DFT results

At the rev-vdW-DF2//r2SCAN+rVV10 level, the reaction Hf(hfac)2* + Cl* + Hhfac(g) → Hf(hfac)3* + HCl(g) at a top Hf atom (originally bonded to 4 O and 3 Cl) on m-HfO2(-111) chlorinated to 9.2 Cl per nm² (1.31 nm² surface cell) (remark: not checked against measurements; a state may be metastable; crowded by its periodic images; includes the strain of a crowded layer; may include a rearrangement of the surface) shows an energy of reaction for ligand uptake of -0.29 eV.
At the r2SCAN+rVV10 level, the reaction Ni* + THF(g) → Ni(THF)* at a top Ni atom (originally bonded to 5 Cl) on (10-14) NiCl2 (1.44 nm² surface cell) (remark: not checked against measurements) shows an energy of reaction for ligand uptake of -1.10 eV.
At the r2SCAN+rVV10 level, the reaction HfCl* + F* + HCl(g) → HfCl2* + HF(g) at a top Hf atom (originally bonded to 6 F) on (100) HfF4 (1.52 nm² surface cell) (remark: not checked against measurements; a state may be metastable) shows an energy of reaction for ligand uptake of 0.36 eV.
According to HSE06-D3(BJ)//r2SCAN+rVV10, the reaction Al(C2H5)2* + F* + Zn(C2H5)2(g) → Al(C2H5)3* + ZnF(C2H5)(g) at a top Al atom (originally bonded to 3 O and 3 F) on fluorinated (0001)-oriented alpha-phase Al2O3, fluorine areal density 15.3×10¹⁴ cm⁻² (1.37 nm² surface cell) (remark: not checked against measurements) has an energy of reaction for ligand uptake of 1.89 eV.
According to RPBE//r2SCAN+rVV10, the reaction Zr* + Hhfac(g) → Zr(hfac)* + H* (on O) at a top Zr atom (originally bonded to 6 O) on bare monoclinic ZrO2(-111) (1.33 nm² cell) (remark: not checked against measurements) has an energy of reaction for ligand uptake of -0.78 eV.
According to rev-vdW-DF2//r2SCAN+rVV10, the reaction Zn* + F* + HI(g) → ZnI* + HF(g) at a top Zn atom (originally bonded to 5 F) on (110) ZnF2 (1.65 nm² surface cell) (remark: not checked against measurements) has an energy of reaction for ligand uptake of -0.50 eV.
At the HSE06-D3(BJ)//r2SCAN+rVV10 level, the reaction Mg(N2H4)* + N2H4(g) → Mg(N2H4)2* at a top Mg atom (originally bonded to 5 Cl) on MgCl2(10-14) (1.56 nm² cell) (remark: not checked against measurements) shows an energy of reaction for ligand uptake of -1.53 eV.
According to ωB97M-V//r2SCAN+rVV10, the reaction AlH2* + F* + SiH4(g) → AlH3* + SiH3F(g) at a top Al atom (originally bonded to 5 F) on α-AlF3(11-20) (1.39 nm² surface cell) (remark: not checked against measurements; a state may be metastable) has an energy of reaction for ligand uptake of 1.15 eV.
According to ωB97M-V//r2SCAN+rVV10, the reaction Ga(HCOO)2* + HCOOH(g) → Ga(HCOO)3* + H* (on O) at a top Ga atom (originally bonded to 3 O) on bare (010) face of beta-phase Ga2O3 (1.37 nm² surface cell) (remark: not checked against measurements; a state may be metastable; the surface is metastable, as it has a lower form) has an energy of reaction for ligand uptake of -1.96 eV.
At the HSE06-D3(BJ)//r2SCAN+rVV10 level, the reaction Zn* + F* + HCOOH(g) → Zn(HCOO)* + HF(g) at a top Zn atom (originally bonded to 4 F and 1 O) on fluorinated wz-ZnO(10-10), 11.9 F nm⁻² (1.34 nm² surface cell) (remark: not checked against measurements; the surface is metastable, as it has a lower form) shows an energy of reaction for ligand uptake of -0.21 eV.
According to rev-vdW-DF2//r2SCAN+rVV10, the reaction Y(CH3)* + F* + CH4(g) → Y(CH3)2* + HF(g) at a top Y atom (originally bonded to 3 O and 3 F) on surface-fluorinated bixbyite Y2O3(111) (F coverage: 3.1 atoms/nm²) (1.94 nm² surface cell) (remark: not checked against measurements; a state may be metastable) has an energy of reaction for ligand uptake of 3.00 eV.
At the RPBE//r2SCAN+rVV10 level, the reaction Zr(NMe2)* + F* + Ga(NMe2)3(g) → Zr(NMe2)2* + GaF(NMe2)2(g) at the added Zr atom (originally bonded to 6 F) on β-ZrF4(100) + 1 ZrF4 unit (1.54 nm² surface cell) (remark: not checked against measurements; a state may be metastable) shows an energy of reaction for ligand uptake of 0.51 eV.
According to HSE06-D3(BJ)//r2SCAN+rVV10, the reaction HfCl3* + F* + SiCl4(g) → HfCl4* + SiFCl3(g) at a top Hf atom (originally bonded to 6 F) on amorphous HfF4 model (1.39 nm² surface cell) (remark: not checked against measurements; a state may be metastable; one site of one small amorphous model) has an energy of reaction for ligand uptake of 0.26 eV.
According to ωB97M-V//r2SCAN+rVV10, the reaction Ga(OCH3)* + F* + Si(CH3)3(OCH3)(g) → Ga(OCH3)2* + SiF(CH3)3(g) at a top Ga atom (originally bonded to 5 F) on five-coordinate site of GaF3(01-12) (2.01 nm² surface cell) (remark: not checked against measurements; a state may be metastable) has an energy of reaction for ligand uptake of -0.33 eV.
At the r2SCAN+rVV10 level, the reaction Mn* + NH3(g) → Mn(NH3)* at a top Mn atom (originally bonded to 5 Cl) on (10-14) MnCl2 (1.58 nm² surface cell) (remark: not checked against measurements) shows an energy of reaction for ligand uptake of -1.08 eV.
According to HSE06-D3(BJ)//r2SCAN+rVV10, the reaction Sc* + F* + HCl(g) → ScCl* + HF(g) at a top Sc atom (originally bonded to 5 F) on five-coordinate site of ScF3(100) (1.62 nm² surface cell) (remark: not checked against measurements) has an energy of reaction for ligand uptake of 0.04 eV.
At the r2SCAN+rVV10 level, the reaction Li* + NMe3(g) → Li(NMe3)* at a top Li atom (originally bonded to 5 F) on LiF(100) (1.18 nm² cell) (remark: not checked against measurements) shows an energy of reaction for ligand uptake of -0.58 eV.
At the rev-vdW-DF2//r2SCAN+rVV10 level, the reaction LaCl3(PMe3)* + PMe3(g) → LaCl3(PMe3)2* at a top La atom (originally bonded to 6 O) on clean (0001)-oriented surface of La2O3 in the hexagonal phase (1.20 nm² surface cell) (remark: not checked against measurements; a state may be metastable; the last uptake includes an O atom's return to its site) shows an energy of reaction for ligand uptake of -0.45 eV.
At the RPBE//r2SCAN+rVV10 level, the reaction MgH* + F* + SiH4(g) → MgH2* + SiH3F(g) at a top Mg atom (originally bonded to 5 F) on (110) MgF2 (1.58 nm² surface cell) (remark: not checked against measurements; a state may be metastable) shows an energy of reaction for ligand uptake of 1.25 eV.
At the rev-vdW-DF2//r2SCAN+rVV10 level, the reaction LaH* + F* + H2(g) → LaH2* + HF(g) at a top La atom (originally bonded to 9 F) on (0001) LaF3 (1.33 nm² surface cell) (remark: not checked against measurements) shows an energy of reaction for ligand uptake of 2.39 eV.
According to HSE06-D3(BJ)//r2SCAN+rVV10, the reaction SnH2* + F* + H2(g) → SnH3* + HF(g) at a top Sn atom (originally bonded to 5 O and 1 F) on rutile-structured SnO2(110) after surface fluorination to 9.3 F/nm² (1.29 nm² surface cell) (remark: not checked against measurements; a state may be metastable; sensitive to the slab's thickness) has an energy of reaction for ligand uptake of 2.01 eV.
According to RPBE//r2SCAN+rVV10, the reaction Ti(CF3COO)3* + CF3COOH(g) → Ti(CF3COO)4* + H* (on O) at a top Ti atom (originally bonded to 5 O) on bare rutile TiO2(110) (1.15 nm² cell) (remark: not checked against measurements; a state may be metastable; crowded by its periodic images; sensitive to the slab's thickness) has an energy of reaction for ligand uptake of 0.52 eV.
According to HSE06-D3(BJ)//r2SCAN+rVV10, the reaction Hf(OCH3)* + F* + Si(CH3)3(OCH3)(g) → Hf(OCH3)2* + SiF(CH3)3(g) at a top Hf atom (originally bonded to already come out onto the surface, 6.3 Å from its site, and has 6 F) on fluorinated monoclinic HfO2(-111), with 18.3 F per nm² (in a rebuilt form of the surface, 1.31 nm² cell) (remark: not checked against measurements; includes a rearrangement of the surface; the surface has many rebuilt forms, and lower ones may exist; the surface is metastable, as it has a lower form) has an energy of reaction for ligand uptake of -0.36 eV.
At the ωB97M-V//r2SCAN+rVV10 level, the reaction Al* + F* + SiH4(g) → AlH* + SiH3F(g) at a top Al atom (originally bonded to 4 F and 2 O) on amorphous AlOF model (1.39 nm² supercell with the surface rebuilt) (remark: not checked against measurements; one site of one small amorphous model) shows an energy of reaction for ligand uptake of 0.78 eV.
According to ωB97M-V//r2SCAN+rVV10, the reaction InCl3* + TMEDA(g) → InCl3(TMEDA)* (TMEDA = tetramethylethylenediamine) at a top In atom (originally bonded to 5 O) on clean In2O3(111), bixbyite (D5_3) structure (1.78 nm² surface cell) (remark: not checked against measurements; a state may be metastable; the last uptake includes an O atom's return to its site) has an energy of reaction for ligand uptake of -1.84 eV.
According to rev-vdW-DF2//r2SCAN+rVV10, the reaction Sn* + F* + HCl(g) → SnCl* + HF(g) at a top Sn atom (originally bonded to 6 F) on SnF4(001) (1.65 nm² cell) (remark: not checked against measurements) has an energy of reaction for ligand uptake of -0.33 eV.